GGA-PBEsol run on FeMnPtTi (space group F-43m) finished: elastic stiffness c12 = 179.4 GPa, elastic stiffness c44 = 94.01 GPa, maximum spin magnetic moment on a single atom = 3.315 μB, Poisson's ratio (Hill) = 0.365, longitudinal sound velocity vl (polycrystalline) = 5.034 km s⁻¹, polycrystalline transverse sound velocity = 2.319 km s⁻¹
vdW-DF2 run on BiCa₄ITe₂ (space group I4/mmm) (remark: doubtful) finished: harmonic mean of the directional hole effective masses = 0.416 mₑ
HSE run on InAl2NAs2, (11-20) film, about 8 Å thick (on the ordered crystal's own axes), with P for the outermost As finished: calculated direct band gap = 1.651 eV
GGA-PBEsol run on Co₃CuNi₂S₈ (space group R3m), neutral Cu antisite on the Ni site (Cu_{Ni}) (6-fold site), supercell size: 28 atoms, reference: pure elements finished: E_f = 1.24 eV
r²SCAN run on RbSTl(110) surface (space group C2/m), t_film = 4.2 Å (remark: doubtful: it includes the strain energy of another functional's geometry) finished: E_surf = 0.16 J/m²
mBEEF run on IrTa (space group Pmma) finished: density of electronic states g(E) within roughly 0.4 eV on either side of the Fermi level = 0.748 states/eV per atom
r²SCAN+D3(BJ) run on Hf₂S₉SeSn₃ (space group Cm), 2D sheet, 2L finished: average nearest-neighbour interatomic distance = 2.557 Å, thickness between the outermost atoms = 9.235 Å, avg. interlayer spacing = 6.019 Å
HSEsol+SOC run on Hg₃S₂Se (space group P3m1) finished: calculated direct band gap = 0.227 eV
TASK run on Pd₅Rh (space group P4/mmm) finished: density of electronic states g(E) within roughly 0.2 eV on either side of the Fermi level = 1.850 states/eV per atom
r²SCAN+D3(BJ) run on AgCuGa (space group P-6m2), neutral Ag antisite on the Cu site (Ag_{Cu}), 36-atom supercell (remark: doubtful) finished: density of electronic states g(E) within roughly 0.4 eV on either side of the Fermi level = 0.270 states/eV per atom
r²SCAN run on Cu₂MoSe₄ (space group I-42m), 2D sheet, 4L finished: ionization energy = 5.46 eV
PBEsol+U run on Mg2InVO6 (space group R3), neutral In vacancy, 40-atom cell finished: total spin moment ms of the cell = 3 μB, maximum spin magnetic moment on a single atom = 0.595 μB